formula, case, functional, remark, d(O–Si) [Å], d(O–Ti_ads) [Å]
(101) face of alpha-cristobalite SiO2 carrying 4.9 hydroxyls per square nanometre as single silanols, "surface O atom (bonded to Si, and to Ti of the adsorbate; 0.3 Å below the adsorbate-free surface's top heavy atom) beside the adsorbed product of the step O-SiMe3* + Ti(OiPr)4 → O-Ti(OiPr)3* + SiMe3(OiPr) (earlier: SiMe3(NMe2) binds at O-H and loses NMe2 as HNMe2), adsorption density 0.61 nm⁻²", r2SCAN+rVV10, the product may have lower forms, 1.61, 1.82